## monoclinic La₄Pd₂N (space group C2/m)
r2SCAN results
nearest neighbours (La–N): 2.59 Å
nearest neighbours (Pd–Pd): 2.98 Å

## TaNi4Al5 (space group P4/mmm)
r2SCAN results
colour CIELAB (L*): 76
colour CIELAB (a*): 3
colour CIELAB (b*): 3
colour CIELAB (C*): 4

## orthorhombic Sc₃Ni₄Zn₄ (space group Immm)
r2SCAN results
volume: 15.1 Å³/atom

## triclinic C₂₄H₃₆N₁₀Ni (space group P1̄)
r²SCAN+rVV10 results
mean Bader charge (Ni): 0.94 e
mean Bader charge (C): 0.40 e
mean Bader charge (N): -1.27 e
mean Bader charge (H): 0.06 e